Task: estimate the r2SCAN result for the Hf3Si2/Ga2AsSb (110) interface.
Answer: interface energy 0.732 J/m²

Task: estimate the r2SCAN+rVV10 with HSE06 band edges result for the hexagonal WS2 (0001)/rhombohedral Ga2O3 (0001) heterojunction.
Answer: valence offset (film less substrate) 1.78 eV and conduction offset (film less substrate) -1.35 eV

Q: What does DD-r2SCANH give for Li2Mg5S6 [P42/nmc]?
A: The computed band gap is 5.43 eV.

Q: What does a dielectric-dependent hybrid+SOC give for PbTiO3/NaSbO3 on Ca0.5Pb0.5Zr0.5Ge0.5O3(001) (remark: this method failed a lab check: barrier for electrons)?
A: The electron barrier from the first layer into the second is -1.16 eV.

Task: estimate the r2SCAN+rVV10 result for trigonal ZrSe2 (0001) with a cubic ZnS (111)A overlayer.
Answer: work of separation 0.411 J/m², shortest distance across 2.80 Å and interface dipole 0.156 eV

Task: estimate the HSE06+SOC result for the Ga0.625Al0.375N/Ga0.625In0.375N interface on In0.125Ga0.875N(0001).
Answer: electron barrier from the first layer into the second -1.28 eV, computed first layer's gap 3.64 eV and computed second layer's gap 1.87 eV

Q: What does r2SCAN+rVV10 give for monolayer WSe2 in contact with NbS2?
A: The unrelaxed work of separation is 0.379 J/m², the spacing is 3.17 Å, the work function of the contact is 6.29 eV and the change of vacuum level on adding the sheet is -0.891 eV.

Q: What does r2SCAN+rVV10 give for tetragonal CuGaSe2 (101) with a cubic CuBr (110) overlayer, coincidence cell 2?
A: The work of separation is 0.282 J/m², the shortest distance across is 2.34 Å and the interface dipole is 0.0616 eV.

Q: What does r2SCAN give for i-MAX Ga3Mo4Lu2C3?
A: The shear modulus is 94 GPa and the Young's modulus is 238 GPa.

Task: estimate the r2SCAN+rVV10 result for cubic ZnS (110) with a TaN (10-11) [P-62m] overlayer (remark: this method failed a lab check: work of separation).
Answer: work of separation 1.58 J/m²

Q: What does r2SCAN+rVV10 give for Fm-3m Rh(111) on I4/mmm MoSi2(001)?
A: The work of separation is 5.12 J/m², the shortest distance across is 2.27 Å and the contact potential is 0.636 eV.

Task: estimate the r2SCAN result for cubic BeRu2Ta [Fm-3m, No. 225].
Answer: bulk modulus 251 GPa